DFT results

## BeCN2 (space group I-4m2, tetragonal)
DD-r2SCANH results
Eg^dir − Eg (DD-r2SCANH): 0.50 eV

## MnNbO4 (space group I4_1md, tetragonal)
PBE+U results
site magnetic moment (max.): 3.45 μ_B
μ0M: 0.67 T
E(lowest non-FM order) − E(FM): 24 meV per magnetic atom